First-principles data

C5H3BrN2S (P21/c) / r²SCAN+rVV10 shifted to the HSE06 gap / refractive index at 589 nm (nearly perpendicular to the bc plane): 1.71 / refractive index at 589 nm (at 7° from c): 2.00 / refractive index at 589 nm (along b): 2.23
Bi$_2$Ba$_6$SbP (P2$_1$/c) / r²SCAN+rVV10 / theoretical least direct gap with spin-orbit coupling: 0.77 eV
ZnRu$_3$Nb$_2$ (Cmmm) / r2SCAN meta-GGA / states at the Fermi level: 0.23 per eV per atom
La4RuIr (C2/c), 99Ru Mössbauer spectrum / r2SCAN meta-GGA / isomer shift against Ru metal (Ru): 0.23 mm/s / quadrupole coupling (Ru): 0.40 mm/s / field gradient Vzz (Ru): 5.16 ×10²¹ V/m² / field gradient's asymmetry (Ru): 0.01
SrBaH$_2$Se (Cmcm) / r²SCAN shifted to the HSE06 gap / onset of direct absorption at 1 per μm: 3.54 eV / theoretical onset above band gap: 0.10 eV / onset of direct absorption at 10 per μm: 4.35 eV / direct absorption at 589 nm: 0.00 per μm / efficiency of an ideal solar cell 0.5 μm thick by direct absorption: 1.1 %
BiTiZr (Cmcm) / r2SCAN meta-GGA / mean interband ε2 from 800 to 2500 nm: 35
Sn$_6$SrBa (P-6m2) / r2SCAN meta-GGA / volume: 31.1 Å³ per atom
Bi$_2$AuRh (P-3m1) / r2SCAN meta-GGA / electrons per atom (filled shells, Bi 6p): 3.1 / band centre from the Fermi level (filled shells, Bi 6p): -3.33 eV